normally bonded Si-Si pair close to the interface in SiO₂-on-Si(001) model 2, 0.7 Å from interface 1 into the Si, bonds to 1 O and 3 Si / TASK (remark: one site in one model; shallow levels aren't counted) / stable charge state throughout the Si band gap: 0.00 e
amorphous Al₂O₃ with 7.2 OH/nm², trimethylaluminium adsorbed on a full inhibitor layer of acetic acid (bound by AcOH + OH* → C2H3O2* + H2O; 5.4 per nm²), less one molecule per cell,, 1.11 nm² periodic slab model / transition-state theory on ωB97M-V//r2SCAN+rVV10 (remark: not checked against measurements; one patch of a glass that a learned potential made; the reference layer relaxed to a lower form; the slab has a lower form; with estimated vibrations) / Arrhenius activation energy for molecular desorption (250 °C): 1.50 eV / log10 of the molecular desorption rate constant in s⁻¹ at 150 °C: 1.4 / log10 of the molecular desorption rate constant in s⁻¹ at 250 °C: 4.9 / log10 of the molecular desorption rate constant in s⁻¹ at 350 °C: 7.2